Calculated properties

Q: What does HSE give for monoclinic Rb₂KLuBr₆ in Pc, no. 7?
A: The calculated E_gap is 5.76 eV.